Calculated properties

We ran r2SCAN meta-GGA on an O atom (bonded to 2 In and 2 Zn; 2.96 Å from the defect) at interstitial H (charge -1; as H on metal; nearest metals In at 1.9 Å, In at 2.0 Å, In at 2.2 Å, In at 3.0 Å and Zn at 3.3 Å) in a-InZnO (In:Zn = 2:1) (remark: such values missed their lab check; a learned potential made the glass; usually not the lowest form at this charge; includes a lasting rearrangement of the glass) and found that its NQCC C_Q for ¹⁷O is -2.43 MHz and its asymmetry parameter η of the electric field gradient tensor is 0.56.
We ran PBEsol ΔSCF on r2SCAN+rVV10 geometries on an I atom (bonded to Si, and to Al of the surface) of intact adsorbed SiH2I2 on non-crystalline Al2O3 carrying 7.2 fluorine atoms per nm² of surface (adsorption density 0.90 nm⁻²) (remark: not checked against measurements; one small patch, and a learned potential made the glass; the surface is metastable, as it has a lower form) and found that its I 3d5/2 binding energy shift relative to I bonded to Si in gas-phase SiH2I2 is 0.41 eV.
We ran GGA-PBEsol on Si atom adsorption on the (111) surface of copper (Cu) in Fm-3m, no. 225 (unreconstructed vicinal (557), A steps (close-packed, square microfacet), 12.4 Å terraces, Si at the step, one per 7.6 Å of step, bonded to 2 step-foot, 2 step-edge and 1 terrace Cu) and found that its z − z(unrelaxed step edge) is -0.25 angstrom, its signed horizontal distance from the ideal, unrelaxed step edge (downhill positive) is 1.96 angstrom and its closest Si-Cu contact is 2.33 angstrom.
We ran r2SCAN+rVV10 on rescaled rev-vdW-DF2 geometries on substitutional Ru replacing one Si atom at a depth of 5.1 Å beneath the Si-terminated C49-TiSi2(021) surface (lattice parameters a < c < b) (remark: the same calculation in rev-vdW-DF2 missed its lab check on pure metals; the real surface would probably be partly covered by its own adatoms) and found that its substitutional energy of Ru at the Si site (μ_Ru and μ_Si from the pure solids) is 0.83 eV.
When a Si atom (bonded to 3 H and Si; 2.5 Å above the adsorbate-free surface's top heavy atom) of intact adsorbed Si2H6 on bare (0001) face of beta-Si3N4 (adsorption density 0.67 nm⁻²) is calculated with PBEsol ΔSCF on r2SCAN+rVV10 geometries (remark: its lab check passed, but had no case like this; the surface is metastable, as it has a lower form; at best metastable, as a reacted form is lower), the Si 2p3/2 binding energy (referenced to the vacuum level of the adsorbate-free surface, calibrated to one measured line) is 106.04 eV and the ΔBE(Si 2p3/2) vs. the substrate peak is -0.69 eV.
When an N atom (bonded to 1 Ge at 1.89 Å and 3 Ga at 1.91 to 1.98 Å; bonded to the added Ge; 1.6 Å into the GaN from the interface at the Ga face (0001) of GaN) at a Ga dangling bond (backed by three N) with Ge in place of the Ga (charge +1; spin moment 1 μB; 0.7 Å into the GaN from the interface at the Ga face (0001) of GaN) in a stack of SiO2 on the polar faces of GaN is calculated with HSE06 ΔSCF (remark: atoms' shifts narrowly missed their lab check; one small model of the interface; the mean of any spin-split line), the N 1s binding energy minus its average over interior sites of the GaN without the defect is 0.55 eV.
When Ir on Hf's site in monoclinic HfO2 in P21/c (charge -2, spin 1/2, about C1 symmetry, nucleus: O with 3 Hf at 2.04 to 2.13 Å, 3.03 Å from the atom with the most spin) is calculated with r2SCAN on HSE06 geometries (remark: this charge is never the stable one), the atomic spin population (Voronoi partitioning) is 0.010 electrons.
We ran harmonic transition-state theory on RPBE//rev-vdW-DF2 on Al(CH3CH(CH2)CH3)2* dissociation to Al(CH3CH(CH2)CH3)* + CH3CH(CH2)CH3* on the mixed Al/Ru termination of RuAl(110) and found that its log10(k1/s⁻¹), forward step, T = 200 °C is 10.7, its log10(k1/s⁻¹), forward step, T = 300 °C is 11.0, its log10(k1/s⁻¹), forward step, T = 400 °C is 11.2 and its common logarithm of the rate constant of the back reaction in s⁻¹ per site, at 300 °C and unit coverages is 7.1.
We ran HSE06 ΔSCF on r2SCAN+rVV10 geometries on a C atom (in CH3Ga; bonded to 3 H and Ga) of the adsorbed product of the step O-H* + O-GaMe2* → (O)2GaMe* + CH4 (earlier: GaMe3 binds at O-H and loses Me as CH4) on hydroxylated SnO2(110) surface of rutile carrying 4.7 terminal plus 4.7 bridging OH per nm² (adsorption density 0.78 nm⁻²) (remark: not checked against measurements; the product may have lower forms) and found that its ΔEB(C 1s) relative to gas-phase TMGa (C bound to 3 H and Ga) is -0.48 eV.
When V_O in amorphous In-Si-O (In:Si = 5:1 at. ratio) is calculated with r2SCAN meta-GGA (remark: a learned potential made the glass; probably too shallow; leaves out levels buried in the valence band; some of its traps are shallow in r2SCAN, and may ionise in a larger cell), the SD over sites of the filled KS defect level, q = 0 is 0.37 eV.
When the monoclinic P21/c phase of HfO2 with 12.5% of its cations replaced by La, one adjacent cation plane after another along the c axis of the polar phase, and 3.12% of its O atoms removed for charge neutrality (fully relaxed Hf28La4O62 supercell) is calculated with r2SCAN+rVV10 (remark: not checked against measurements), the isotropic aggregate bulk modulus, (KV + KR)/2 is 166 GPa and the modulus of rigidity (Hill average) is 85 GPa.
We ran HISS on a calcium substitutional on gallium paired with a phosphorus substitutional on nitrogen (Ca_Ga–P_N) in α-gallium(III) nitride (spin magnetic moments of 0 and 1 μB in charge states +3 and +2, respectively, metastable in charge state +2) (remark: it has rearranged away from the named sites; one charge is never the lowest (negative U); the same atoms are lower as another defect; a lower electronic state was found; one vibration describes it poorly; such values missed their lab check) and found that its Huang–Rhys factor on the q = +3 potential energy surface, starting from the q = +2 structure is 46, its ħω_eff, charge state q = +3, along the +3/+2 configuration coordinate is 43 meV, its Huang–Rhys factor on the q = +2 potential energy surface, starting from the q = +3 structure is 59 and its ħω_eff, charge state q = +2, along the +3/+2 configuration coordinate is 38 meV.
When a C atom (in C6H7; bonded to H and 2 C; one of 4 alike) of reacted Pt(MeCp)Me3 (split into C8H13Pt (on Si) and CH3 (on Si)) on clean Si(100)-p(2×2) surface with asymmetric dimers (adsorption density 0.85 nm⁻²) is calculated with HSE06 ΔSCF on r2SCAN+rVV10 geometries (remark: not checked against measurements; other products may be lower; less sure, as electrons probably drifted into a level that the hole pulls down), the core-level C 1s binding-energy shift (relative to C bonded to H, 2 C and Pt in gaseous Pt(MeCp)Me3, a mean over 4 such atoms) is -0.77 eV.
When Pt replacing one Si atom near the interface of the SiO2/Si(001) stack after H addition (3.6 angstroms inside the silicon from interface 1) is calculated with TASK (remark: one site in one model; not checked against measurements), the thermodynamic transition level ε(+1/0) relative to the Si valence band maximum is 0.03 eV and the thermodynamic transition level ε(0/-1) relative to the Si valence band maximum is 0.44 eV.
When Nb ad-cluster of 5 atoms on Ti(0001) (unreacted with the surface) is calculated with GGA-PBEsol (remark: the same calculation in r2SCAN+rVV10 missed its lab check; the program warned about an electronic state; the slab's magnetism may be an artefact), the energy change on going from the flat-lying to the heaped or upright form is 0.80 eV.
When Cl at a vacancy of W near W on Si's site in W5Si3 in I4/mcm (replacing one 8h Si atom) is calculated with GGA-PBEsol (remark: not checked against measurements), the formation energy relative to that of Cl on Si's site, at the 8h Si site is -0.12 eV.
When the gas-phase dissociative ionization e⁻ + RhCp(vtms)(CO) → RhCp(vtms)⁺ + CO + 2 e⁻ (vtms: vinyltrimethylsilane) is calculated with ωB97M-V//ωB97X-D3(BJ) (remark: not checked against measurements), the thermodynamic threshold (T = 0 K) is 7.83 eV.
We ran PBEsol + harmonic transition-state theory on rescaled r2SCAN geometries and vibrations on interstitial iodine diffusion in TiAlN2 in I4_1/amd, no. 141 (I on the N site with that atom kicked out in the ground state, along the fastest diffusion direction, in the (001) plane) (remark: not checked against measurements; the small cell strains the interstitial, raising its energy; the small cell strains the saddle, raising its energy; one saddle of the network is mostly a move of host atoms, with an assumed prefactor; a lower path may have been missed; most of the impurity would be trapped at vacancies, so a measured diffusivity would be lower; reaching this path from the most stable site may cost more) and found that its log10 diffusivity (m²/s, T = 100 °C) is -60.9, its log10 diffusivity (m²/s, T = 400 °C) is -37.1, its log10 diffusivity (m²/s, T = 800 °C) is -25.9, its effective activation energy of diffusivity, −kB d(ln D)/d(1/T), at 400 °C is 3.98 eV and its log10 D0 (D0 in m²/s, T = 400 °C) is -7.2.
When one additional N atom incorporated in an amorphous TiN matrix (one amorphous cell, bottleneck saddle of the minimum-barrier percolation path, N 1.72 Å, Ti 1.92 Å, Ti 2.04 Å, Ti 2.14 Å nearby, zero-point energy excluded) is calculated with PBEsol on rescaled r2SCAN geometries (remark: not checked against measurements; exchange with the host's own atoms wasn't searched, and may be easier; for H in metallic glasses such barriers are mostly above the measured ones; a learned potential made the glass), the activation energy of permeability (per atom, from N2 gas) is 0.73 eV.
When one Ca atom on free-standing monolayer 1H-WSe2 with two neighbouring empty Se columns (where it lands, in a periodic sheet of 77 atoms) is calculated with HSE06+rVV10 on r2SCAN+rVV10 geometries, the E_HOMO vs. vacuum level on the side with the atom is -4.96 eV and the ε_LUMO relative to E_vac on the atom's side is -3.75 eV.
We ran DFT-LDA on h-BN-like bulk Al0.67Sc0.33N (layers kept flat) with 4.17% cation-site Si and 4.17% anion-site C substitution (zero stress, one Al30Sc16Si2C2N46 special quasirandom structure (SQS)) (remark: not checked against measurements) and found that its a lattice parameter is 3.399 angstrom and its lattice parameter c is 4.255 angstrom.
We ran DD-RSH-CAM on the platinum interstitial (Pt_i) in α-gallia in R-3c, no. 167 (remark: a lower state may be missing; this method missed its lab check) and found that its minimum stable charge q_min is 0.00 e.
When the elementary step SiH2Cl2* → SiHCl2* + H* on the Si termination of Mo3Si(110) at 8.9 nm⁻² Cl precoverage (slab cell with a surface area of 1.35 nm²) is calculated with optB88-vdW//rev-vdW-DF2 (remark: not checked against measurements; it may split as it lands; the layer rearranges into a higher form than its reference, and a lower one may exist), the reaction energy with each species adsorbed separately is 1.07 eV.
We ran r2SCAN+rVV10 on the band of the O-H stretch of OH bonded to Si (one mode per cell) at the reacting site after the step O-HfI3* + NH3 → O-HfI2(NH2)* + HI (earlier: HfI4 binds at O-H and loses I as HI) on Q³ α-cristobalite SiO2(101) surface (4.9 SiOH nm⁻²) (1.6 nm² per periodic cell) (remark: not checked against measurements; the product may have lower forms) and found that its absolute IR intensity A per cell (E-field perpendicular to the surface) is 5.7 km/mol.
We ran r2SCAN ΔSCF on HSE06 geometries on an added O atom (bonded to 2 Al at 1.75 to 1.83 Å and 1 In at 2.29 Å; 1.4 Å into the amorphous Al2O3 from the interface) at interstitial O (charge 0; 1.4 Å into the amorphous Al2O3 from the interface) in a stack of a-Al2O3 on a-InGaZn4O7 (remark: atoms' shifts narrowly missed their lab check; one small model of the interface; includes a wider rearrangement of the stack; atoms move off their sites) and found that its oxygen 1s binding energy minus its average over the interior of the amorphous Al2O3 lacking the defect is -0.23 eV.
When the reaction NH3(g) → NH2* + H* (dissociative adsorption; NH2 goes to the Al atom and H to the As atom) at two bonded surface atoms (bare Al and bare As) on clean AlAs(110) (1.36 nm² cell) is calculated with transition-state theory on r2SCAN+rVV10 (remark: this method missed its lab check on barriers), the log10 of the number of barrier crossings per second per free site from the gas at 1 Torr and 550 °C is 2.7, the log10 of the number of barrier crossings per second per free site from the gas at 1 Torr and 700 °C is 2.8, the log10(kf/s⁻¹) at 400 °C starting from the adsorbed pre-reaction complex is 0.6, the log10(kf/s⁻¹) at 550 °C starting from the adsorbed pre-reaction complex is 3.0 and the log10(kf/s⁻¹) at 700 °C starting from the adsorbed pre-reaction complex is 4.6.
When the bromine interstitial (Br_i) in nickel (Ni) in Fm-3m, no. 225 (FM order, P_Br2 = 1 bar, formation of compound phases not considered) is calculated with PBEsol on rescaled RPBE geometries (remark: not checked against measurements; the small cell strains the interstitial, raising its energy), the log₁₀ solubility of Br (Br/host atomic ratio) at 100 °C is -87.1, the log₁₀ solubility of Br (Br/host atomic ratio) at 400 °C is -50.1 and the log₁₀ solubility of Br (Br/host atomic ratio) at 800 °C is -32.9.
We ran G0W0@ωB97X-D3(BJ)//ωB97X-D3(BJ) on gaseous SiH2(OMe2) (name: (dimethyl ether)dihydridosilicon) and found that its EB of occupied level 1 (numbered from the HOMO, degenerate levels grouped) is 7.7 eV, its EB of occupied level 2 (numbered from the HOMO, degenerate levels grouped) is 10.8 eV, its EB of occupied level 3 (numbered from the HOMO, degenerate levels grouped) is 12.3 eV, its EB of occupied level 4 (numbered from the HOMO, degenerate levels grouped) is 13.8 eV, its EB of occupied level 5 (numbered from the HOMO, degenerate levels grouped) is 14.8 eV and its EB of occupied level 6 (numbered from the HOMO, degenerate levels grouped) is 15.4 eV.
We ran r2SCAN+rVV10 on Ti(NMe2)4 adsorbed on bare Al(111) (coverage 0.91 per nm², intact) (remark: partly dissociated, with a bond stretched by over 18%) and found that its work function shift upon adsorption is -1.36 eV.
We ran r2SCAN meta-GGA on Ge-substituted ZnO (P63mc, Zn-site dopant fraction 2.08%, dopant density 8.8×10²⁰ cm⁻³) (periodic dopant array, charge state q = 0, cell fixed to the undoped r2SCAN lattice, local symmetry 3m, no SOC) (remark: not checked against measurements) and found that its band velocity renormalization v/v_undoped at the Fermi surface (corrected for Brillouin-zone folding) is 0.99, its retained spectral weight (unfolded band, Fermi surface) is 93 %, its Ge character of the band at the Fermi surface is 2.6 % and its percentage contribution of the replaced atom to the undoped band at the Fermi level is 0.9 %.
We ran LAK on r2SCAN geometries on a Zn atom (bonded to 3 O; to 4 O without the defect; 2.32 Å from the defect) at an O vacancy (charge 0; the missing O was bonded to 1 In and 2 Zn; nearest metals Zn at 1.7 Å, In at 1.8 Å, Zn at 2.3 Å, Zn at 3.4 Å and Zn at 3.5 Å) in a-InZnO (In:Zn = 1:1) (remark: such values missed their lab check; a learned potential made the glass; the structure isn't a minimum in HSE06) and found that its ⁶⁷Zn quadrupole coupling constant (C_Q) is 46.0 MHz.
When an N atom (bonded to 3 Si at 1.65 to 1.78 Å; 2.8 Å from the defect's centre; 3.7 Å into the amorphous Si3N4 from the other interface) at an N vacancy (charge +1; 4.3 Å into the amorphous Si3N4 from the interface) in a stack of Si(001) with an overlayer of Si3N4 is calculated with PBEsol ΔSCF on HSE06 geometries (remark: atoms' shifts narrowly missed their lab check; one small model of the interface), the nitrogen 1s binding energy minus its average over the interior of the amorphous Si3N4 lacking the defect is 1.29 eV, the nitrogen 1s chemical shift excluding final-state screening, referred to the average photoemission line inside the amorphous Si3N4 film without the defect is 1.44 eV and the final-state contribution to the N 1s core-level shift relative to the mean line inside defect-free amorphous Si3N4 is -0.15 eV.